Computed values

Compound	Symmetry	Functional	Energy of formation [eV per atom]
SnIrO₄	I4₁md, tetragonal	r2SCAN meta-GGA	-1.3